Compound  Space group  System  Functional  Remark  Result
ZrSe5  Cmcm  -  HSE06 hybrid DFT  -  calculated band gap 0.00 eV
Tc2NbTa  Fm-3m, no. 225  -  r2SCAN meta-GGA  -  formation energy -0.50 eV per atom
GaOF  Pnma  -  r2SCAN meta-GGA  -  volume 11.3 Å³ per atom
CaZnSbH  P4/nmm  -  r2SCAN+rVV10  -  shear modulus 22 GPa; Young's modulus 58 GPa
Ba8P5H  I-4, no. 82  -  r2SCAN+rVV10  -  magnetic moment 0.00 μB per atom
AlNiDy  P-62m, no. 189  -  r2SCAN meta-GGA  -  formation energy -0.62 eV per atom
FeSiB(130)  Cmcm, no. 63  -  r2SCAN meta-GGA  -  work function 4.95 eV
CaGe2O5  P-1, no. 2  -  HSE06 hybrid DFT  -  calculated least direct gap 4.65 eV; calculated band gap with spin-orbit coupling 4.62 eV
CuRa2TeO6  I4/mmm, no. 139  -  r2SCANh  -  magnetic moment 0.00 μB per atom
Co7O2(AsO6)(AsO4)  Imma  -  r2SCAN+U  -  calculated least direct gap 2.03 eV
BaSi4O9  P-6c2, no. 188  -  diffusion Monte Carlo on cohesion (with LDA's fixed nodes, against r2SCAN)  -  correction by diffusion Monte Carlo to the cohesive energy 0.02 eV per atom
alpha-V2CoO6  C2/m, no. 12  -  r2SCAN+DMFT at 600 K  -  magnetic ions' share of the states at the poorer edge of the gap by DMFT, taken as 0 if there is no gap or a wide band sets it 4 %
IrRu7O16  Immm, no. 71  -  r2SCAN meta-GGA  -  bulk modulus 265 GPa
Co5Fe4  I4/mmm, no. 139  -  r2SCAN meta-GGA  -  volume 11.4 Å³ per atom
HfV3O9  C2  -  r2SCAN+U  -  volume 13.5 Å³ per atom
NiCo8  I4/mmm, no. 139  -  the RPA on formation and cohesion (on r2SCAN's orbitals)  from ferromagnetic hcp Co  formation energy by the RPA 0.122 eV per atom
clinohedrite (CaZnSiO4·H2O)  -  -  r2SCAN+rVV10  -  shear modulus 47 GPa; Young's modulus 121 GPa
Ag3PS4(112)  I-42m, no. 121  -  r2SCAN meta-GGA  -  surface energy 0.33 J/m²
ZrHf2O(110)  Cc, no. 9  -  r2SCAN meta-GGA  -  surface energy 2.09 J/m²
Al5Ni2Nd3  Immm, no. 71  -  r2SCAN meta-GGA  -  formation energy -0.40 eV per atom
HfTl2S3  P21/m, no. 11  -  r2SCAN meta-GGA  -  volume 25.9 Å³ per atom
PdSeS  P212121, no. 19  scheme: MBD-FI, parts: layers  the tool for HSE06 with many-body dispersion  -  exfoliation energy in HSE06 without a dispersion term -4.5 meV/Å²
In3CuP2Te2  P-4m2, no. 115  -  AFQMC on cohesion (with the RPA's size correction)  -  cohesive energy by AFQMC 3.25 eV per atom; share of the cohesive energy that comes from correlation 49.6 %
Ga2CoHf  I4mm, no. 107  -  r2SCAN meta-GGA  -  magnetic moment 0.00 μB per atom